Calculated properties

cubic MgAg2 (Fd-3m, no. 227)
functional: PBEsol
lattice parameter a: 7.670 Å
volumetric mass density: 7.067 g cm⁻³
nearest-neighbor distance averaged over all atoms: 2.868 Å
minimum pair distance r_min around Ag sites: 2.712 Å